compound	space group	case	lab value	functional	remark	result
PtAg	P4/mmm, No. 123	-	-	DFT-PBEsol	-	near-Fermi-level density of states (DOS, window half-width ≈ 0.4 eV) 0.711 states/eV per atom; free-carrier plasma energy averaged over all directions 6.901 eV; ab-plane unscreened plasma frequency 7.625 eV; c-axis unscreened plasma energy 5.159 eV; product of resistivity and electron mean free path, averaged over directions 8.256 10⁻¹⁶ Ω m²; ρ$_{0λ}$ within the basal plane 6.733 10⁻¹⁶ Ω m²
ordered Si$_{0.5}$Ge$_{0.25}$Sn$_{0.25}$	P$\bar{6}$m2, No. 187	neutral Si vacancy (next to 4 Si), 32-atom cell, from the pure elements	-	DFT-PBEsol	-	energy of formation 2.77 eV
ordered Si$_{2.5}$Ge$_{0.5}$C$_2$	Cm, No. 8	neutral C vacancy (site 2 of 2), 30-atom cell, from the pure elements	-	r2SCAN+SOC	doubtful: it includes the strain energy of another functional's geometry	energy of formation 3.89 eV
B$_2$AlP$_2$As(11$\bar{2}$0) slab	P3m1, No. 156	3.5 Å film	-	hybrid DFT (HSE06)	-	computed minimum direct band gap 2.233 eV
NiFe	P4/nmm	(100) surface, 5.0 Å film	-	MACE-MPA-0 (machine-learned potential)	-	surface formation energy 2.45 J/m²
Cd$_2$BaP$_2$(10$\bar{1}$1) slab	P$\bar{3}$m1, No. 164	10.3 Å film	-	PBE+D4	-	E$_{vac}$ − E$_{VBM}$ 3.59 eV
In2GaP3	P3m1	(11-20) surface, 6.1 Å film	-	HSE06@PBE	-	E$_{vac}$ − E$_{VBM}$ 5.69 eV
SnBa$_2$	Pnma, No. 62	In-on-Sn substitution, 1 in 8	-	DFT-PBE	doubtful	total spin moment m$_s$ of the cell 0.000 μ_B; largest on-site spin moment 0.000 μ_B
PbS	-	(001) slab, about 12 Å thick, with Hg for the outermost Pb	-	DFT (LDA)	-	near-Fermi-level density of states (DOS, window half-width ≈ 0.2 eV) 0.497 states/eV per atom
Co$_2$C(100) slab	Pnnm, No. 58	10.8 Å film	-	DFT (r2SCAN)	doubtful: it includes the strain energy of another functional's geometry	surface formation energy 2.25 J/m²
WO3	P21/c	-	-	DFT-PBEsol	doubtful	b 5.297 Å
TiVSi$_2$	Cmmm, No. 65	Hf-on-vanadium substitution, 1 in 8	-	optB88-vdW	-	near-Fermi-level density of states (DOS, window half-width ≈ 0.4 eV) 0.707 states/eV per atom
NbSSe	R3m, No. 160	2D form, 1 layer	-	optB88-vdW	doubtful: it includes the strain energy of another functional's geometry	ΔH$_f$ -0.97 eV per atom
Zn$_2$PBr	R3m, No. 160	-	-	PET-OMAD-S+D3(BJ) (machine-learned potential)	-	lowest q = 0 optical phonon frequency ν$_{opt}$ (minus sign if imaginary) 43.40 cm-1
normal spinel Ga$_2$MgO$_4$	-	neutral Mg-on-Ga antisite, 28-atom cell, from the pure elements	-	SevenNet-l3i5+D3(BJ) (machine-learned potential)	-	energy of formation -0.06 eV
GaInAsBi(11$\bar{2}$0) slab	R3m, No. 160	4.5 Å film	-	WC	doubtful: it includes the strain energy of another functional's geometry	surface formation energy 0.38 J/m²
BaCuF4	Cmc21	(010) surface, 21.4 Å film	-	DFT (r2SCAN)	doubtful: it includes the strain energy of another functional's geometry	surface formation energy 0.32 J/m²
ordered In$_{0.25}$Al$_{0.75}$	-	(0001) slab, about 8 Å thick, with Cd for the outermost In	-	WC	doubtful	near-Fermi-level density of states (DOS, window half-width ≈ 0.2 eV) 0.560 states/eV per atom
α-cristobalite SiO$_2$(001) slab	P4$_1$2$_1$2, No. 92	8.8 Å film	SiO2 (amorphous): ionisation energy 9.4 eV	hybrid DFT (HSE06)	-	E$_{vac}$ − E$_{VBM}$ 9.29 eV
pyrite-type SiP$_2$(001) slab	-	11.4 Å film	-	DFT-PBEsol	-	E$_{vac}$ − E$_F$ 5.06 eV
WVSi$_4$(010) slab	Cmmm, No. 65	11.7 Å film	-	DFT-PBE	-	E$_{vac}$ − E$_F$ 4.39 eV
ReMoW$_2$Se$_7$S	-	2D form	-	DFT-PBEsol	doubtful	near-Fermi-level density of states (DOS, window half-width ≈ 0.4 eV) 0.360 states/eV per atom
Hf2Ti2NbC2N3	Imm2	-	-	SevenNet-0 (machine-learned potential)	-	average volume per atom 11.0 A^3/atom
Bi$_2$TeI	R$\bar{3}$m, No. 166	P-on-Te substitution, 1 in 8	-	r2SCAN+D3(BJ)	-	computed largest energy gap near the Fermi level 0.480 eV; computed energy gap between occupied and unoccupied states 0.000 eV